According to DFT (r2SCAN), Cu5In (space group C2/m) has a bare intraband plasma frequency ħω_p of 8.91 eV, a smallest principal Drude plasma energy ħω_p of 8.76 eV, a ħω of the lowest plasmon of 11.16 eV, a LSPR quality factor −ε′/ε″ (λ = 633 nm) of 4.5, an absorptance averaged over the solar spectrum in the opaque limit of 19 % and a T_lum (film thickness 10 nm) of 54 %.

According to r2SCAN+rVV10, SrZn2Bi2 (space group I4/mmm, tetragonal) has a bare intraband plasma frequency ħω_p of 6.01 eV, a smallest principal Drude plasma energy ħω_p of 1.45 eV, a ħω of the lowest plasmon of 11.80 eV, an absorptance averaged over the solar spectrum in the opaque limit of 39 %, a T_lum (film thickness 10 nm) of 22 % and a hyperbolic bandwidth of 1.08 eV.

According to DFT (r2SCAN), La8PdZn2 (space group C2/m, monoclinic) has a bare intraband plasma frequency ħω_p of 2.37 eV, a smallest principal Drude plasma energy ħω_p of 2.04 eV, a ħω of the lowest plasmon of 10.65 eV, a LSPR quality factor −ε′/ε″ (λ = 633 nm) of 0.51, an absorptance averaged over the solar spectrum in the opaque limit of 33 % and a T_lum (film thickness 10 nm) of 21 %.

According to DFT (r2SCAN), ZnAl3 (space group Pm-3m, cubic) has a bare intraband plasma frequency ħω_p of 11.87 eV, a ħω of the lowest plasmon of 15.72 eV, a LSPR quality factor −ε′/ε″ (λ = 633 nm) of 0.93, an absorptance averaged over the solar spectrum in the opaque limit of 11 %, a T_lum (film thickness 10 nm) of 7 % and an avg. Im ε_inter for λ from 800 to 2500 nm of 34.

According to DFT (r2SCAN), Mg5InGa2 (space group Imm2, orthorhombic) has a bare intraband plasma frequency ħω_p of 7.15 eV, a smallest principal Drude plasma energy ħω_p of 5.61 eV, a ħω of the lowest plasmon of 12.19 eV, a LSPR quality factor −ε′/ε″ (λ = 633 nm) of 1.1, an absorptance averaged over the solar spectrum in the opaque limit of 18 % and a T_lum (film thickness 10 nm) of 14 %.

At the DFT (r2SCAN) level, Ca8Au2N3 (space group C2/m) shows a bare intraband plasma frequency ħω_p of 2.22 eV, a smallest principal Drude plasma energy ħω_p of 0.98 eV, a ħω of the lowest plasmon of 1.76 eV, a width of the transparency window above the plasmon of 0.00 eV, an absorptance averaged over the solar spectrum in the opaque limit of 62 % and a T_lum (film thickness 10 nm) of 69 %.

At the DFT (r2SCAN) level, PrNi2B2C (space group I4/mmm, tetragonal) shows a bare intraband plasma frequency ħω_p of 4.77 eV, a smallest principal Drude plasma energy ħω_p of 4.09 eV, an absorptance averaged over the solar spectrum in the opaque limit of 46 %, a T_lum (film thickness 10 nm) of 23 % and an avg. Im ε_inter for λ from 800 to 2500 nm of 11.

At the DFT (r2SCAN) level, Hf5N4 (space group R-3m, rhombohedral) shows a bare intraband plasma frequency ħω_p of 3.60 eV, a smallest principal Drude plasma energy ħω_p of 3.49 eV, a ħω of the lowest plasmon of 18.96 eV, a LSPR quality factor −ε′/ε″ (λ = 633 nm) of 1.0, an absorptance averaged over the solar spectrum in the opaque limit of 31 % and a T_lum (film thickness 10 nm) of 32 %.